First-principles data

[r2SCAN+rVV10] orthorhombic TlZnOF3 (Pmn21): shear modulus = 28 GPa, Young's modulus (Y) = 76 GPa
[r²SCAN] orthorhombic Ta3Ru8Sn5 (Cmmm): shear modulus = 85 GPa, Young's modulus (Y) = 227 GPa
[HSE06] In3Al5O12 (Ia-3d): formation energy = -2.5 eV per atom
[r²SCAN] tetragonal La5Te4 (I4/m): volume = 37 Å^3/atom
[r²SCAN] alpha-EuB2O4: bulk modulus B_0 = 77 GPa
[r2SCAN+rVV10] Rb2AsI5 (I4mm): density ρ = 4.09 g/cm³, energy relative to the most stable decomposition products = 41 meV/atom, cohesive energy (E_coh) = 2.44 eV per atom
[r²SCAN] tetragonal Sn(PO4)F (P4/n): density ρ = 4.67 g/cm³, energy relative to the most stable decomposition products = -6 meV/atom, cohesive energy (E_coh) = 4.99 eV per atom
[r²SCAN] hexagonal Mg2Zr3N5 (P63/mmc): theoretical bandgap energy = 0.0 eV
[r2SCAN+rVV10] cubic LiRhCdSn (F-43m): bulk modulus B_0 = 109 GPa
[r2SCAN+D4] trigonal BN (P-3c1): density ρ = 2.28 g/cm³, energy relative to the most stable decomposition products = -1224 meV/atom [experimental value: BN (cubic, F-43m): density = 3.48 g/cm³ (theoretical full density)]
[G₀W₀@r2SCAN (with r2SCAN's spin-orbit coupling added)] Rb2HgCd2Te4 (I222): theoretical direct bandgap E_g,dir (G0W0 with SOC) = 2.17 eV, theoretical difference between the direct and fundamental band gaps (G0W0+SOC) = 0.00 eV
[r²SCAN] monoclinic Li11Mg2Ga5Al6O24 (C2/m), neutral Ga vacancy (V_Ga), Ga-rich limit: formation enthalpy = 8.9 eV
[r2SCAN+U] monoclinic Co2ScAl3O8 (P21): volume = 10 Å^3/atom
[HSE06] monoclinic TiB3O6 (C2/c): theoretical lowest direct bandgap = 3.43 eV
[r²SCAN] tetragonal BeGa2GeAs4 (I-42m): density ρ = 5.08 g/cm³, energy relative to the most stable decomposition products = 10 meV/atom, cohesive energy (E_coh) = 3.43 eV per atom
[r²SCAN] monoclinic Li3BiZn2O6 (C2/m), (11-1) face: surface formation energy = 0.8 J m-2
[r2SCAN+rVV10] SrTh3RuS3 (Pm-3m): magnetization M = 0.0 Bohr magnetons per atom
[r²SCAN] rhombohedral CoIr14Ga15Al (R3m), neutral Ir vacancy (V_Ir): change in total cell magnetization due to one vacancy = 0.09 μ_B
[r²SCAN] Co3Ga2Ge (Pmma): volume = 12 Å^3/atom
[r²SCAN] trigonal RhSn4 (P3121), (10-11) face: surface formation energy = 0.6 J m-2
[r²SCAN] orthorhombic La4Au3Ge (Pmm2), (001) face (remark: on the first side of (001), nearest to Au and La): r2SCAN NH3* dissociation barrier = 0.67 eV, E_ads(dissociated NH3, adjacent fragments, r2SCAN) = -1.34 eV, DFT-r2SCAN transition-state energy for bond cleavage in NH3 = -0.07 eV
[r2SCAN, against HSE06's band edges] La4O4TeSe (P4/mmm), As on Se's site: depth of the impurity acceptor level above the top of the valence band = 0.75 eV, depth of the defect's deepest level from the nearer band edge = 0.75 eV
[the study of a defect (r2SCAN, against HSE06's band edges, with one trapped carrier's self-interaction removed)] orthorhombic Ta2O5 (Pnma), Zr on the Ta site (Zr_Ta): formation energy of the dopant with the Fermi level at midgap = 1.16 eV
[r2SCAN+D4] Cu2HfI6 (P21/c): formation energy = -0.7 eV per atom